- FeCo2Ni4Zn (Pmm2): DFT-PBEsol N(E) within ~0.2 eV of EF 0.873 states/eV per atom, spin polarization ratio near the Fermi energy -57.70 %, maximum atom-resolved spin moment 2.655 μ_B
- TiMoCN (P3m1): DFT-PBEsol N(E) within ~0.2 eV of EF 0.877 states/eV per atom, Fermi velocity averaged over the Fermi surface 2.595 10⁵ m/s
- CaSn2Sb2 (P-3m1): DFT-PBE N(E) within ~0.2 eV of EF 0.538 states/eV per atom
- Ru2Pt (C2/m), +2.25% shear strain between [001] and [010]: DFT (r2SCAN) N(E) within ~0.2 eV of EF 0.916 states/eV per atom, strain energy per atom 3.016 meV atom⁻¹, shear component of the stress tensor 3.050 GPa
- zinc silicon nitride (ZnSiN2) (P-6m2): DFT (r2SCAN) N(E) within ~0.2 eV of EF 0.256 states/eV per atom, Fermi velocity averaged over the Fermi surface 5.130 10⁵ m/s
- titanium(III) oxyfluoride (TiOF) (R-3m), +1% biaxial strain in the (0001) plane: SCAN N(E) within ~0.2 eV of EF 0.612 states/eV per atom, spin polarization ratio near the Fermi energy 100 %, maximum atom-resolved spin moment 0.955 μ_B
- ordered SnSe0.5Te1.5 (Pm): PW91 (remark: doubtful) N(E) within ~0.2 eV of EF 0.199 states/eV per atom
- BaNi2PAs (I4mm), +0.5% biaxial strain in the (001) plane: DFT-PBEsol (remark: doubtful: the k-mesh, or the interpolation on it, may be too coarse) N(E) within ~0.2 eV of EF 0.745 states/eV per atom
- tetragonal perovskite CsAgF3, +4.5% biaxial strain in the (001) plane: DFT-PBE N(E) within ~0.2 eV of EF 0.191 states/eV per atom, ⟨σ∥⟩ (tension positive) 1.123 GPa
- niobium dicarbide (NbC2) (P6/mmm): revPBE N(E) within ~0.2 eV of EF 0.464 states/eV per atom, Fermi velocity averaged over the Fermi surface 7.800 10⁵ m/s
- Ti4AlSiC2 (Pm), at 5 GPa: DFT-PBE N(E) within ~0.2 eV of EF 0.419 states/eV per atom
- Sr2MnVO6 (P4/mmm), at 4 GPa: DFT-PBE N(E) within ~0.2 eV of EF 0.209 states/eV per atom, spin polarization ratio near the Fermi energy -27.27 %